Crystal & Space group & Method & net spin moment [μB/atom] \\
\hline
Ge$_{2}$Mn$_{6}$P & P$\bar{6}$2m, hexagonal & DFT-r2SCAN & 2.0 \\